Simulation summary

Within DD-r²SCANH with spin-orbit coupling, Zn₃TeSe₂ in No. 9 is found to have a computed bandgap energy of 2.4 eV.
Within RPBE, Y₆In₃O(001) surface in No. 36 is found to have an E_ads(N) from RPBE of -2.74 eV.
Ag₂HgGeTe₂Se₂ in No. 5 was studied in r²SCAN+rVV10, where its computed direct gap Eg^dir equals 0.23 eV.
Hf₃PdC(001) surface in No. 63 was studied in DFT (r2SCAN), where its surface energy σ equals 2.2 J m⁻².
Within DFT (r2SCAN), TiWAl₆ in No. 123 is found to have a bulk elastic modulus of 137 GPa.
ScIr₃B in No. 221 was studied in r²SCAN+rVV10, where its bulk elastic modulus equals 264 GPa.
Within the study of doping limits (r²SCAN, against HSE06's band edges), Al₂₇As₂₆N in No. 1 is found to have a depth of the n-type pinning level below the bottom of the conduction band of -0.35 eV and a p-type Fermi-level pinning energy above the valence-band maximum of -0.29 eV.
Within DFT (r2SCAN), In₃₁TaS₃₂ in No. 8 is found to have a theoretical density of 5.11 g/cm³, a decomposition energy (negative if stable) of 61 meV atom⁻¹ and a cohesive energy (E_coh) of 3.43 eV per atom.
Within DFT (r2SCAN), Ta₃S₄ in No. 176 is found to have a formation energy from the elements of -1.1 eV per atom.
rock-salt NdSb was studied in the RPA on formation and cohesion (on r²SCAN's orbitals), where its formation energy E_f at the RPA level equals -1.19 eV per atom. As measured, it has a formation enthalpy of -58.8 kcal/mol (NaCl type).
Within DFT (r2SCAN), KPt₂Se₃ in No. 164 is found to have a bulk elastic modulus of 29 GPa.
Within r²SCAN+rVV10, ZnTe in No. 181 is found to have a bulk elastic modulus of 57 GPa. In experiments on ZnTe (F-43m), the bulk modulus is 50 GPa.